Simulation summary

monoclinic NaCaPt₂Ge in Cc, No. 9, (111) facet; r²SCAN; γ_surf 0.95 J/m2
tetragonal AgHg₂AlS₄ in I-42m, No. 121; DD-r2SCANH with spin-orbit coupling; energy by which the lowest direct gap exceeds the band gap with the DD-r2SCANH functional 0.04 eV
tetragonal Zr₄Ni₃As₈ in P-4m2, No. 115; r²SCAN; G-modulus 64 GPa; tensile modulus 166 GPa
hexagonal Ti₂IrGa₃ in P6₃/mmc, No. 194, (10-10) facet; r²SCAN; electron work function 3.92 eV
Lu3Rh2Cd in P4/mmm; r2SCAN+rVV10; volumetric mass density 11.61 g/cm3; E_coh 5.25 eV atom⁻¹; Fermi-level density of states 0.479 per eV per atom
trigonal ZrSnSe₄ in P-3m1, No. 164; DD-RSH-CAM with spin-orbit coupling; computed band gap 0.93 eV
SrSnGeO5 in C2/c; G0W0 from r2SCAN; computed G0W0 band gap 5.26 eV
trigonal Sc₄V₂O₉ in P-3c1, No. 165, (01-12) facet; r²SCAN; ionisation energy 3.46 eV